DFT results

r2SCAN on HSE06 geometries run on beta-Si₃N₄, Mg_Si-Hᵢ, charge 0, spin 1/2, about Cs symmetry, nucleus: N with 2 Si at 1.73 to 1.74 Å and 1 Mg at 1.94 Å, with the most spin finished: ¹⁴N quadrupole coupling constant e²qQ/h = 4.36 MHz, site spin magnetisation (Voronoi-cell integration) = 0.658 electrons